Formula	Symmetry	System	Functional	Density of electronic states g(E) within roughly 0.2 eV on either side of the Fermi level [states/eV per atom]	⟨v_F⟩ [10⁵ m/s]
VCuAl	I4mm	on the lattice of TaCuAl	MS1	0.592	3.206